DFT results

Calculations on a surface Si atom (bonded to 4 N; 0.6 Å below the adsorbate-free surface's top heavy atom; one of 3 alike) beside intact adsorbed EtOH on beta-Si<sub>3</sub>N<sub>4</sub> (10-10) (clean surface) (coverage 0.76 per nm²) with r2SCAN+rVV10 (remark: a bond of the surface opens) yield a smallest bond length d(Si–N) of 1.68 Å and a largest bond length d(Si–N) of 2.09 Å.